Computed values

compound & case & method & remark & result \\
\hline
Mo(321) with adsorbed SiH$_2$OH & - & RPBE//rev-vdW-DF2 & the same calculation in rev-vdW-DF2 missed its lab check & formation energy (against H2O(g), SiH4(g) and H2(g)) -2.52 eV \\
SiHCH$_3$ adsorbed on the Si-terminated NiSi$_2$(111) surface & - & r2SCAN+rVV10//rev-vdW-DF2 & the same calculation in rev-vdW-DF2 missed its lab check & formation energy (against CH4(g), SiH4(g) and H2(g)) -0.19 eV \\
Al(acac)Cl adsorbed on Al/Rh-terminated RhAl(110) & acac: acetylacetonate & optB88-vdW//rev-vdW-DF2 & the same calculation in rev-vdW-DF2 missed its lab check & formation energy (against Al(s), CH4(g), H2O(g), HCl(g) and H2(g)) 0.13 eV \\
N on O's site in amorphous InGaZnO4 of low density (4.75 g/cm³) & at an O site originally bonded to In at 2.11 Å, In at 2.14 Å, In at 2.26 Å, Fermi level at the conduction band minimum, against ½N2 and ½O2 & HSE06 (relaxed in HSE06) & a learned potential made the glass; not checked against measurements, and a related check on crystals missed; one site in one model & formation energy (charge +1) 5.58 eV; formation energy (charge 0) 4.51 eV; formation energy (charge -1) 3.81 eV \\
O at an interstitial site in amorphous Ga-Zn oxide (Ga:Zn = 1:2 at. ratio) & E$_F$ = E$_{CBM}$, μ_O = ½E(O$_2$), peroxide site, bond lengths at q = 0: O(1)–Ga 1.89 Å, O(1)–Zn 1.98 Å, O(2)–Zn 1.96 and 1.98 Å & HSE06 & a learned potential made the glass; not checked against measurements, and a related check on crystals missed; one site in one model & formation energy (charge 0) 0.76 eV; formation energy (charge -2) -1.91 eV \\
ring fragment cyclo[C(C(C)(CH$_3$))CCHC(CH$_3$)(O)CHCH] adsorbed on the Ru(10$\bar{1}$1) facet & - & rev-vdW-DF2 & this method missed its lab check & formation energy (against CH4(g), H2O(g) and H2(g)) 7.66 eV \\
cyclo[C(CF3)CHC(CF3)OSiO] adsorbed on Rh(211) & - & RPBE//rev-vdW-DF2 & the same calculation in rev-vdW-DF2 missed its lab check & formation energy (against HF(g), CH4(g), H2O(g), SiH4(g) and H2(g)) 8.81 eV \\
SiCl adsorbed on Si-terminated tetragonal MoSi2(112) precovered with 14.5 O per nm² & 1.24 nm² cell & rev-vdW-DF2 & this method missed its lab check on clean surfaces; the surface itself rearranges; the layer rearranges into a higher form than its reference, and a lower one may exist; the layer has a lower arrangement that the search missed; may include a further rebuilding of the surface & formation energy (against SiH4(g), HCl(g) and H2(g)) -0.46 eV; change in adsorption energy from the clean surface (positive if weaker) 0.64 eV \\
W(CH$_3$)$_5$* on Si-terminated t-WSi$_2$(112) & - & rev-vdW-DF2 & this method missed its lab check & formation energy (against W(s), CH4(g) and H2(g)) 5.05 eV \\
O interstitial defect in amorphous In$_2$O$_3$ & at a site where it rests at charge 0 as a peroxide ion, with O bonded to In at 2.17 Å, In at 2.46 Å, In at 2.46 Å, and O bonded to In at 2.12 Å, In at 2.22 Å, Fermi level at the conduction band minimum, against ½O2 & HISS & a learned potential made the glass; not checked against measurements, and a related check on crystals missed; one site in one model; includes a lasting rearrangement of the glass & formation energy (charge 0) 0.80 eV; formation energy (charge -2) -0.56 eV \\
SiH2OC(CH3)(CHC(CH3)(O)) adsorbed on Cu(111) & - & RPBE//rev-vdW-DF2 & the same calculation in rev-vdW-DF2 missed its lab check & formation energy (against CH4(g), H2O(g), SiH4(g) and H2(g)) 6.66 eV \\
Al(N(CH$_3$)$_2$)I on the Al/Sc-terminated Al$_3$Sc(111) surface & - & optB88-vdW//rev-vdW-DF2 & the same calculation in rev-vdW-DF2 missed its lab check & formation energy (against Al(s), CH4(g), NH3(g), HI(g) and H2(g)) -1.16 eV \\
BHN(C(CH3)(NCH3))(CH3) adsorbed on Ir(111) & - & optB88-vdW//rev-vdW-DF2 & the same calculation in rev-vdW-DF2 missed its lab check; some starts fell apart, so it may be short-lived & formation energy (against BH3(g), NH3(g), CH4(g) and H2(g)) 0.64 eV \\
Cl-for-O substitution in amorphous In-Zn oxide with 1 In to every 1 Zn & at an O site originally bonded to Zn at 1.96 Å, In at 2.09 Å, In at 2.14 Å, Zn at 2.22 Å, Fermi level at the conduction band minimum, against ½Cl2 and ½O2 & DD-PBE0 & a learned potential made the glass; not checked against measurements; one site in one model; includes a lasting rearrangement of the glass & formation energy (charge -1) 2.91 eV \\
Ni(cyclo[CCHCHCHCH])(CH2CHCH2) adsorbed on Al/Ni-terminated NiAl(110) precovered with 0.6 Ni(Cp) per nm² & simulation cell of 1.64 nm² in the surface plane & optB88-vdW//rev-vdW-DF2 & the same calculation in rev-vdW-DF2 missed its lab check on clean surfaces & formation energy (against Ni(s), CH4(g) and H2(g)) 8.68 eV \\
CH2OH adsorbed on Si-terminated C54-TiSi2(111) & - & RPBE//rev-vdW-DF2 & the same calculation in rev-vdW-DF2 missed its lab check & formation energy (against CH4(g), H2O(g) and H2(g)) 1.81 eV \\
Co(CH$_2$CHCH$_2$) on Al/Co-terminated CoAl(110) & - & optB88-vdW//rev-vdW-DF2 & the same calculation in rev-vdW-DF2 missed its lab check; the program warned about an electronic state & formation energy (against Co(s), CH4(g) and H2(g)) 2.89 eV \\
one added water molecule (whole or as two hydroxyls) in amorphous In-Ga oxide (In:Ga = 3:1) & at a site beside a void where it rests at charge 0 as two hydroxyls, with O bonded to Ga at 1.95 Å, In at 2.14 Å, In at 2.30 Å, and O bonded to Ga at 1.88 Å, In at 2.24 Å, Fermi level at the conduction band minimum, against water vapour & DD-PBE0 & a learned potential made the glass; not checked against measurements, and a related check on crystals missed; without dispersion; one site in one model; includes a lasting rearrangement of the glass & formation energy (charge 0) -0.91 eV \\
interstitial O$_2$ in a-InGaZnO with In:Ga:Zn = 1:2:1 & relative to O$_2$ gas with E$_F$ at the conduction band minimum, for a void-adjacent site whose q = 0 configuration is triplet O$_2$ with neither O metal-bound & HISS & a learned potential made the glass; not checked against measurements, and a related check on crystals missed; without dispersion; one site in one model & formation energy (charge 0) 0.74 eV; formation energy (charge -1) -0.43 eV \\
Ni(cyclo[CCHCHCHCH])(CH2CHCH2) adsorbed on Ni/Si-terminated NiSi(111) & - & optB88-vdW//rev-vdW-DF2 & the same calculation in rev-vdW-DF2 missed its lab check & formation energy (against Ni(s), CH4(g) and H2(g)) 7.02 eV \\
interstitial O$_2$ in a-InGaZnO with In:Ga:Zn = 1:3:6 & relative to O$_2$ gas with E$_F$ at the conduction band minimum, for a void-adjacent site whose q = 0 configuration is triplet O$_2$ with neither O metal-bound & HSE06 (relaxed in HSE06) & a learned potential made the glass; not checked against measurements, and a related check on crystals missed; without dispersion; one site in one model; includes a lasting rearrangement of the glass & formation energy (charge -1) 0.07 eV; formation energy (charge -2) -0.65 eV \\
CH$_3$CH$_2$CH$_2$C on N/Ti-terminated TiN(100) & - & optB88-vdW//rev-vdW-DF2 & the same calculation in rev-vdW-DF2 missed its lab check & formation energy (against CH4(g) and H2(g)) 3.97 eV \\